DFT results

formula; symmetry; case; theory; volume per atom [Å³ per atom]
Mg5Zn2O7; R-3m; -; GGA-PBEsol; 9
Mo2SSe3; P3m1; -; LDA; 19
monoclinic Ta1 W6; No. 12; ε_biax = -2.4% in the (001) plane; GFN1-xTB (tight binding); 16
trigonal Al1 Ga2 Sb3; No. 156; ordered P3m1 structure with 33% unlike-atom pairs; GGA-PBE; 30